First-principles data

DFT (r2SCAN) gives PdRhZr4 (No. 123) a spectral width of the hyperbolic regime of 0.00 eV and an average interband ε₂ between 800 and 2500 nm of 39.
DFT (r2SCAN) predicts that SrAgSn (Pnma) has a N(EF) including spin-orbit coupling of 0.54 per eV per atom.